r²SCAN predicts that orthorhombic Zn₃BeS₂Se₂ (space group Cmm2) ((001) in-plane biaxial strain of -0.5%) has a longest Be–neighbour distance in the first coordination sphere of 2.257 Å and a relative change in the (001) interplanar spacing of 0.539 %.
SevenNet-l3i5 (machine-learned potential) predicts that rhombohedral In₂Cu₃Zr₂ (space group R-3m) (remark: without LO-TO splitting) has an ω_max(Γ) of 185 1/cm.
HSE gives trigonal Mo₂NbSe₂Te₄ (space group P3m1) ((0001) in-plane biaxial strain of -1.5%) a near-Fermi-level density of states (DOS, window half-width ≈ 0.2 eV) of 0.404 states/eV per atom.
PET-OMAD-S (machine-learned potential) predicts that cubic BaRbSb (space group F-43m) has an enthalpy of formation of -0.70 eV/atom.
PET-OMat-S (machine-learned potential) gives trigonal Rh₂Sc₃ (space group P-3m1) an enthalpy of formation of -0.75 eV/atom.
rev-vdW-DF2 gives TiSi (space group Cmcm) a near-Fermi-level density of states (DOS, window half-width ≈ 0.2 eV) of 0.380 states/eV per atom and an avg. Fermi velocity vF of 3.254 10⁵ m/s.
r²SCAN predicts that monoclinic CaLi₂I₄ (space group C2/m) has a static dielectric constant κ of 5.9.
HSE predicts that tetragonal Ir₂ZrSc (space group P4/mmm) has a near-Fermi-level density of states (DOS, window half-width ≈ 0.2 eV) of 0.318 states/eV per atom, an avg. Fermi velocity vF of 6.658 10⁵ m/s, an arithmetic mean of the Voigt and Reuss shear moduli of 80.73 GPa, an aggregate Young's modulus Y (VRH) of 210.9 GPa, an elastic tensor component C11 of 297.9 GPa and an elastic tensor component C12 of 94.87 GPa.
HSE predicts that orthorhombic lithium metathiogermanate (space group Imm2) has a D_calc of 2.510 g/cc, a mean nearest-neighbour distance of 2.259 Å, an a-axis lattice constant of 3.690 Å, a b-axis lattice constant of 11.54 Å, a c lattice constant of 5.680 Å and a ⟨d⟩ from the S site to its 4 NNs of 2.363 Å.
HSE predicts that orthorhombic AlRuTa₂ (space group Immm) has an enthalpy of formation of -0.43 eV/atom.
GGA-PBEsol gives trigonal V₃Ta₂WC₃ (space group P3m1) an atomic volume of 11.9 Å³ per atom.
GLLB-SC predicts that Sr3STe2 (space group P-3m1) has a calculated minimum direct energy gap of 4.095 eV.
HSE03+SOC gives monoclinic WTa₂CN₂ (space group Pm) (lattice parameters set to Ta₂NbCN₂ values) a near-Fermi-level density of states (DOS, window half-width ≈ 0.2 eV) of 0.116 states/eV per atom.
PET-OMat-S (machine-learned potential) predicts that tetragonal NiFe₂Mn (space group I4/mmm) has an arithmetic mean of the Voigt and Reuss shear moduli of 84.08 GPa, an aggregate Young's modulus Y (VRH) of 214.3 GPa, an elastic tensor component C11 of 222.0 GPa, an elastic tensor component C12 of 138.6 GPa, an elastic tensor component C13 of 124.2 GPa and an elastic tensor component C33 of 211.5 GPa.
DFT-LDA predicts that cubic nickel digermanide (space group Fm-3m) (lattice parameters set to NiSi₂ values) has a magnetization M of 0.00 Bohr magnetons per atom.
GGA-PBEsol predicts that rhombohedral Sn₃In₃SrBa₂H₃ (space group R3) has a longitudinal sound velocity vl (polycrystalline) of 3.562 km/s, a polycrystalline transverse sound velocity of 2.160 km/s and a θD from elastic constants of 243.3 K.